First-principles data

Crystal & Symmetry & Theory & Excess enthalpy over a mechanical mixture of Cc CdBe$_2$S$_3$ and Cc CdBe$_2$Se$_3$ [meV/atom] \\
\hline
CdBe2SeS2 & Cc & DFT (PBEsol) & 15.61 \\